{"formula": "O interstitial near the o-Hf0.5Zr0.5O2(100)/a-SiO2 interface", "case": "0.4 Å into the orthorhombic Hf0.5Zr0.5O2 from interface 1, bonded to 1 Hf + 2 O at charge +2, bonded to 1 Hf + 1 Si + 1 Zr at charge -2", "xc": "TASK", "remark": "one site in one model; shallow levels aren't counted; the defect moves or rebonds away from this site; its depth differs with its charge", "favored charge state at EF = EV of orthorhombic Hf0.5Zr0.5O2 [e]": 2, "stable charge state with the Fermi level at the CBM of orthorhombic Hf0.5Zr0.5O2 [e]": -2}
{"formula": "O vacancy with added N near the interface of orthorhombic Hf0.5Zr0.5O2(100) on amorphous Al2O3", "case": "at a depth of 0.0 Å in amorphous Al2O3 from interface 1", "xc": "TASK", "remark": "one site in one model; shallow levels aren't counted; includes a wider rearrangement of the stack; a more oxidized form may be more stable; its depth differs with its charge", "favored charge state at EF = EV of orthorhombic Hf0.5Zr0.5O2 [e]": 5, "stable charge state with the Fermi level at the CBM of orthorhombic Hf0.5Zr0.5O2 [e]": -1}